{"formula": "HfTi₂N₃ (hafnium titanium nitride)", "sg": "I4/mmm, tetragonal", "case": "V_N× center (next to 4 Hf and 2 Ti), 30-atom cell", "xc": "r2SCAN", "mean outward relaxation of the nearest neighbours around the defect [Å]": 0.024, "maximum atomic displacement in the host lattice [Å]": 0.034}
{"formula": "Y₂TaNbO₈ (yttrium tantalum niobium oxide)", "sg": "C2, monoclinic", "case": "V_Y× center (site 1 of 2), 24-atom cell", "xc": "PBE", "mean outward relaxation of the nearest neighbours around the defect [Å]": 0.167, "maximum atomic displacement in the host lattice [Å]": 0.266}